Computed values

Compound	Symmetry	Case	Method	Result
wurtzite aluminum nitride	P63mc, hexagonal	B_{Al}–V_{N} center, charge 0, spin 1/2, about Cs symmetry, nucleus: Al with 4 N at 1.88 to 1.91 Å, 2.87 Å from the atom with the most spin, mean of 2 alike, the higher in isotropic coupling's size of 2 such	PBEsol on HSE06 geometries	²⁷Al quadrupolar coupling constant 1.73 MHz; N↑ − N↓ in the atom's Voronoi cell 0.018 electrons
alpha-Al2O3	R-3c	Y on Al's site next to Y on Al's site, charge +1, spin 1/2, about C1 symmetry, nucleus: Al with 6 O at 1.82 to 2.01 Å, 2.01 Å from the atom with the most spin	HSE	²⁷Al quadrupolar coupling constant 6.82 MHz; η_EFG 0.66; N↑ − N↓ in the atom's Voronoi cell 0.002 electrons; spin-up minus spin-down s occupation in the atom's PAW sphere -0.001 electrons; d-orbital spin population in the atom's PAW sphere 0.002 electrons